Crystal & Symmetry & Case & Method & Result \\
\hline
C2 K2 Pt1 & P-3m1 & - & r²SCAN+rVV10 & bulk modulus 46 GPa \\
hexagonal gallium monotelluride & P6$_{3}$/mmc & - & r²SCAN+D4 & magnetic moment 0.00 μB/atom \\
Ba2 Fe1 O6 Sb1 & Cmmm & element: Fe & r²SCAN, calibrated & isomer shift of ⁵⁷Fe 0.57 mm/s \\
C2 Ca1 Li1 N1 & R3m & - & r²SCAN+rVV10 & density 2.24 g/cm³; cohesive energy 5.34 eV/atom \\